Computed values

When SrPd5Ga2 (space group Immm) is calculated with r²SCAN, the bulk modulus is 111 GPa.

We ran r²SCAN on Sc2IrCuIn4 (space group No. 38) and found that its bulk modulus is 100 GPa.

When TiBr2F (space group No. 71) is calculated with r2SCAN+U+rVV10, the bulk modulus is 31 GPa.

When ordered Sr0.5Ca0.5Al2 (space group No. 216) is calculated with r²SCAN, the bulk modulus is 56 GPa.

When ScPdAu (space group No. 107) is calculated with r²SCAN, the bulk modulus is 132 GPa.

We ran r²SCAN on Ba5Sr3 (space group Cmmm) and found that its bulk modulus is 10 GPa.

When NaCoInF6 (space group No. 163) is calculated with r2SCAN+U, the bulk modulus is 45 GPa.

We ran r²SCAN on Sr3Ag4Ge2 (space group No. 12) and found that its bulk modulus is 47 GPa.

When Sc2MgZrRh4 (space group No. 166) is calculated with r²SCAN, the bulk modulus is 152 GPa.

We ran r²SCAN on DyNi4Cd (space group No. 216) and found that its bulk modulus is 148 GPa.

When Fe6Ga2B (space group No. 189) is calculated with r²SCAN, the bulk modulus is 161 GPa.

We ran r²SCAN on Zr5Rh (space group No. 123) and found that its bulk modulus is 108 GPa.